Simulation summary

compound  system  theory  remark  BE(W 4f7/2) relative to the Fermi edge with single-line experimental calibration [eV]  W 4f7/2 CLS relative to the substrate component [eV]
bare W(110) slab  surface W atom (bonded to 10 W, and to W and Cl of the adsorbate; 0.1 Å above the adsorbate-free surface's top heavy atom; one of 4 alike) beside the adsorbed product of the step WCl4* → WCl3* + Cl* (earlier: WCl5 dissociates at its bond to Cl), coverage 0.88 per nm²  RPBE ΔSCF on r²SCAN+rVV10 geometries  its lab check passed, but had no case like this; the product may have lower forms  31.21  -0.19